Simulation summary

Formula & Symmetry & Functional & Remark & Result \\
\hline
cubic Na$_{10}$EuSn$_{12}$ & I$\bar{4}$3m, no. 217 & r²SCAN and PBEsol+U & signs depend on the cell's orientation & piezoelectric strain coefficient (d14) -9.8 pC/N \\
triclinic BaLaZnNbO$_6$ & P1, no. 1 & r²SCAN & signs depend on the cell's orientation & piezoelectric strain coefficient (d31) 4.2 pC/N; piezoelectric strain coefficient (d32) -3.8 pC/N; piezoelectric strain coefficient (d33) -6.7 pC/N; piezoelectric strain coefficient (d34) 15.0 pC/N; piezoelectric strain coefficient (d35) 2.5 pC/N; piezoelectric strain coefficient (d36) 2.4 pC/N \\
Sr3LaMn2W2O12 & P1 & r²SCAN+U and HSE06 & signs depend on the cell's orientation & piezoelectric strain coefficient (d11) -0.5 pC/N; piezoelectric strain coefficient (d12) 0.9 pC/N; piezoelectric strain coefficient (d13) -0.2 pC/N; piezoelectric strain coefficient (d14) -1.5 pC/N; piezoelectric strain coefficient (d15) -0.9 pC/N; piezoelectric strain coefficient (d16) -3.7 pC/N \\
monoclinic BiWSbO$_6$ & C2, no. 5 & r²SCAN & signs depend on the cell's orientation & piezoelectric strain coefficient (d14) 15.9 pC/N; piezoelectric strain coefficient (d16) -16.4 pC/N; piezoelectric strain coefficient (d21) 10.9 pC/N; piezoelectric strain coefficient (d22) -45.7 pC/N; piezoelectric strain coefficient (d23) -13.6 pC/N; piezoelectric strain coefficient (d25) -6.9 pC/N \\
tetragonal CdSb$_2$ & I4$_1$22, no. 98 & r²SCAN+rVV10 and r²SCAN & signs depend on the cell's orientation & piezoelectric strain coefficient (d14) -6.4 pC/N \\
monoclinic RhSi$_3$P$_3$ & P2$_1$, no. 4 & r²SCAN & signs depend on the cell's orientation & piezoelectric strain coefficient (d34) -0.1 pC/N; piezoelectric strain coefficient (d36) -0.9 pC/N \\
orthorhombic ordered Cd$_{0.5}$Zn$_{0.5}$O & Cmc2$_1$, no. 36 & r²SCAN & signs depend on the cell's orientation & piezoelectric strain coefficient (d15) 20.2 pC/N; piezoelectric strain coefficient (d24) -19.6 pC/N; piezoelectric strain coefficient (d31) 4.9 pC/N; piezoelectric strain coefficient (d32) -10.1 pC/N; piezoelectric strain coefficient (d33) 4.1 pC/N \\
hilgardite-1A (Ca$_2$B$_5$O$_9$Cl·H$_2$O) & P1, no. 1 & r²SCAN & signs depend on the cell's orientation & piezoelectric strain coefficient (d11) -1.6 pC/N; piezoelectric strain coefficient (d12) 0.3 pC/N; piezoelectric strain coefficient (d13) 1.3 pC/N; piezoelectric strain coefficient (d14) 1.7 pC/N; piezoelectric strain coefficient (d15) -1.2 pC/N; piezoelectric strain coefficient (d16) -3.3 pC/N \\
cubic Y$_3$Au$_3$Sb$_4$ & I$\bar{4}$3d, no. 220 & r²SCAN & signs depend on the cell's orientation & piezoelectric strain coefficient (d14) -21.7 pC/N \\
Gd2Ge2O7 & P1 & r²SCAN and HSE06 & signs depend on the cell's orientation & piezoelectric strain coefficient (d21) 0.0 pC/N; piezoelectric strain coefficient (d22) -3.6 pC/N; piezoelectric strain coefficient (d23) 4.4 pC/N; piezoelectric strain coefficient (d24) -2.5 pC/N; piezoelectric strain coefficient (d25) -1.1 pC/N; piezoelectric strain coefficient (d26) 5.6 pC/N \\
triclinic Ti$_2$VO$_3$(PO$_4$) & P1, no. 1 & r²SCAN+U and HSE06 & signs depend on the cell's orientation & piezoelectric strain coefficient (d21) 3.2 pC/N; piezoelectric strain coefficient (d22) -3.3 pC/N; piezoelectric strain coefficient (d23) 2.1 pC/N; piezoelectric strain coefficient (d24) 3.2 pC/N; piezoelectric strain coefficient (d25) -2.3 pC/N; piezoelectric strain coefficient (d26) -1.2 pC/N \\
monoclinic LiFeSiO$_4$ & Pc, no. 7 & r²SCAN+U and HSE06 & signs depend on the cell's orientation & piezoelectric strain coefficient (d11) -8.4 pC/N; piezoelectric strain coefficient (d12) 4.1 pC/N; piezoelectric strain coefficient (d13) 1.5 pC/N; piezoelectric strain coefficient (d15) 1.2 pC/N; piezoelectric strain coefficient (d24) -2.2 pC/N; piezoelectric strain coefficient (d26) 9.4 pC/N \\
triclinic CaY$_3$Ti$_4$O$_{12}$ & P1, no. 1 & r²SCAN+U and HSE06 & signs depend on the cell's orientation & piezoelectric strain coefficient (d21) -0.6 pC/N; piezoelectric strain coefficient (d22) 0.9 pC/N; piezoelectric strain coefficient (d23) -0.8 pC/N; piezoelectric strain coefficient (d24) -0.5 pC/N; piezoelectric strain coefficient (d25) 0.5 pC/N; piezoelectric strain coefficient (d26) -2.4 pC/N \\
ZnTiAs2O6 & Cm & r²SCAN & signs depend on the cell's orientation & piezoelectric strain coefficient (d31) -2.3 pC/N; piezoelectric strain coefficient (d32) -1.3 pC/N; piezoelectric strain coefficient (d33) -6.0 pC/N; piezoelectric strain coefficient (d35) 3.5 pC/N \\
tetragonal Li$_2$CaHfF$_8$ & I$\bar{4}$, no. 82 & r²SCAN & signs depend on the cell's orientation & piezoelectric strain coefficient (d14) -2.6 pC/N; piezoelectric strain coefficient (d15) -2.0 pC/N; piezoelectric strain coefficient (d31) -1.6 pC/N; piezoelectric strain coefficient (d36) 7.3 pC/N \\
orthorhombic ordered InAs$_{0.25}$P$_{0.75}$ & Amm2, no. 38 & r²SCAN+rVV10 and r²SCAN & signs depend on the cell's orientation & piezoelectric strain coefficient (d15) -0.2 pC/N; piezoelectric strain coefficient (d24) 0.2 pC/N; piezoelectric strain coefficient (d31) -0.1 pC/N; piezoelectric strain coefficient (d32) 0.1 pC/N; piezoelectric strain coefficient (d33) 0.0 pC/N \\
SrLaGa3O7 & Cmm2 & r²SCAN & signs depend on the cell's orientation & piezoelectric strain coefficient (d15) -12.8 pC/N; piezoelectric strain coefficient (d24) 7.4 pC/N; piezoelectric strain coefficient (d31) -0.5 pC/N; piezoelectric strain coefficient (d32) 1.0 pC/N; piezoelectric strain coefficient (d33) 0.8 pC/N \\
orthorhombic Na$_3$POS$_3$ & Cmc2$_1$, no. 36 & r²SCAN & signs depend on the cell's orientation & piezoelectric strain coefficient (d15) 7.8 pC/N; piezoelectric strain coefficient (d24) 10.5 pC/N; piezoelectric strain coefficient (d31) 5.2 pC/N; piezoelectric strain coefficient (d32) 4.0 pC/N; piezoelectric strain coefficient (d33) -9.1 pC/N \\
BeCN2 & Cm & r²SCAN+rVV10 and r²SCAN & signs depend on the cell's orientation & piezoelectric strain coefficient (d31) -1.4 pC/N; piezoelectric strain coefficient (d32) -0.6 pC/N; piezoelectric strain coefficient (d33) 0.5 pC/N; piezoelectric strain coefficient (d35) 0.4 pC/N \\
cubic MgAgP & F$\bar{4}$3m, no. 216 & r²SCAN & signs depend on the cell's orientation & piezoelectric strain coefficient (d14) -5.7 pC/N \\
hexagonal ordered W$_{0.5}$Mo$_{0.5}$S$_2$ & P$\bar{6}$m2, no. 187 & r²SCAN+rVV10 and r²SCAN & signs depend on the cell's orientation & piezoelectric strain coefficient (d22) 0.5 pC/N \\
orthorhombic Zn$_4$MnSe$_4$S & Imm2, no. 44 & r²SCAN and PBEsol+U & signs depend on the cell's orientation & piezoelectric strain coefficient (d15) 1.0 pC/N; piezoelectric strain coefficient (d24) -2.0 pC/N; piezoelectric strain coefficient (d31) 0.6 pC/N; piezoelectric strain coefficient (d32) -0.4 pC/N; piezoelectric strain coefficient (d33) -0.1 pC/N \\
tetragonal SrMgSi$_2$P$_4$ & I$\bar{4}$, no. 82 & r²SCAN & signs depend on the cell's orientation & piezoelectric strain coefficient (d14) 8.4 pC/N; piezoelectric strain coefficient (d15) 1.4 pC/N; piezoelectric strain coefficient (d31) 3.7 pC/N; piezoelectric strain coefficient (d36) 55.5 pC/N \\
SrAl2O4 & C2 & r²SCAN & signs depend on the cell's orientation & piezoelectric strain coefficient (d34) -7.5 pC/N; piezoelectric strain coefficient (d36) 5.6 pC/N \\
Zn2MnTaO6 & P1 & r²SCAN+U and HSE06 & signs depend on the cell's orientation & piezoelectric strain coefficient (d31) 4.3 pC/N; piezoelectric strain coefficient (d32) 3.6 pC/N; piezoelectric strain coefficient (d33) -6.8 pC/N; piezoelectric strain coefficient (d34) -5.2 pC/N; piezoelectric strain coefficient (d35) -2.6 pC/N; piezoelectric strain coefficient (d36) -2.4 pC/N \\
NaSnP & P63mc & r²SCAN+rVV10 and r²SCAN & signs depend on the cell's orientation & piezoelectric strain coefficient (d15) -16.9 pC/N; piezoelectric strain coefficient (d31) -2.1 pC/N; piezoelectric strain coefficient (d33) -1.6 pC/N \\
tetragonal LiBa$_4$CuO$_4$(CO$_3$)$_2$ & I$\bar{4}$2m, no. 121 & r²SCAN & signs depend on the cell's orientation & piezoelectric strain coefficient (d14) 14.2 pC/N; piezoelectric strain coefficient (d36) 3.5 pC/N \\
Sm2Be2GeO7 & P-421m & r²SCAN & signs depend on the cell's orientation & piezoelectric strain coefficient (d14) 2.7 pC/N; piezoelectric strain coefficient (d36) 2.2 pC/N \\
Ag2CdSnSe2S2 & C2 & r²SCAN+rVV10 and r²SCAN & signs depend on the cell's orientation & piezoelectric strain coefficient (d14) -8.1 pC/N; piezoelectric strain coefficient (d16) 11.4 pC/N; piezoelectric strain coefficient (d21) 7.4 pC/N; piezoelectric strain coefficient (d22) 1.9 pC/N; piezoelectric strain coefficient (d23) -9.2 pC/N; piezoelectric strain coefficient (d25) -7.3 pC/N \\
Ga3AsTe2Se & Cm & r²SCAN+rVV10 and r²SCAN & signs depend on the cell's orientation & piezoelectric strain coefficient (d11) 2.0 pC/N; piezoelectric strain coefficient (d12) 0.5 pC/N; piezoelectric strain coefficient (d13) 0.1 pC/N; piezoelectric strain coefficient (d15) 5.8 pC/N; piezoelectric strain coefficient (d24) 3.8 pC/N; piezoelectric strain coefficient (d26) 3.7 pC/N \\
Mg2TiO4 & P4122 & r²SCAN & signs depend on the cell's orientation & piezoelectric strain coefficient (d14) -0.6 pC/N \\
hexagonal SrLa$_4$Si$_3$O$_{13}$ & P6$_3$, no. 173 & r²SCAN & signs depend on the cell's orientation & piezoelectric strain coefficient (d14) -0.8 pC/N; piezoelectric strain coefficient (d15) 1.5 pC/N; piezoelectric strain coefficient (d31) 0.8 pC/N; piezoelectric strain coefficient (d33) -0.4 pC/N \\